The Ti_Si–Cl_C center in 4H-carborundum (No. 186) (4H polytype, charge +2, spin 1/2, on the quasi-cubic site of C and the quasi-cubic site of Si, about Cs symmetry, nucleus: Si with 4 C at 1.82 to 1.91 Å, 3.23 Å from the atom with the most spin, mean of 2 alike) was studied in DD-PBE0 on HSE06 geometries (remark: the isotropic part lacks core polarization), where its isotropic HFCC of ²⁹Si equals -10.7 MHz and its ²⁹Si anisotropic HFCC A_aniso (A∥ = A_iso + 2A_aniso) equals -0.88 MHz.